First-principles data

r²SCAN run on NaCl-type indium phosphide finished: enthalpy of formation = -0.1 eV atom⁻¹; vs expt.: InP (cubic, F-43m): formation enthalpy = -85 kJ/mol
GGA-PBEsol run on Ga2AlAs3 (Cmc21) finished: enthalpy of formation = -0.3 eV atom⁻¹